First-principles data

orthorhombic Sc5Sb3Te2 (space group Immm) by r2SCAN+rVV10 → net spin moment 0.00 Bohr magnetons per atom
CuPt-ordered In0.5Ga0.5Sb by HSEsol → theoretical bandgap 0.19 eV; vs experiment: In0.5Ga0.5Sb (alloy, F-43m): band gap = 0.43 eV
cubic Ag3TaS4 (space group P-43m) by r2SCAN → formation energy from the elements -0.58 eV atom⁻¹
MgTiIn2 (space group P4/mmm) by r2SCAN → density ρ 6.19 g/cc, signed distance to the hull of all other phases (positive above) -7 meV atom⁻¹, cohesive energy 3.01 eV atom⁻¹, Fermi-level density of states 0.22 per eV per atom